An O atom (bonded to 1 Ga and 3 Zn; 3.54 Å from the defect) at interstitial H (charge -1; as a hydroxyl; nearest metals Zn at 2.5 Å, Zn at 2.5 Å, Zn at 3.2 Å, Ga at 3.6 Å and In at 3.6 Å) in reduced-density amorphous InGaZnO4 (ρ = 4.75 g cm⁻³) was studied in DFT (r2SCAN) (remark: not checked against measurements; a learned potential made the glass; metals trap two of the electrons, and in HSE06 such forms are almost never as stable as charge +1; without the cell's charged background, about 0.2 eV higher per unit of positive charge; with the core hole its sign may differ), where its ΔE_B(O 1s, initial state) with respect to the pristine-film O average equals -0.26 eV and its ΔE_B(O 1s, initial state) with respect to the same site in the defect-free cell equals -0.12 eV.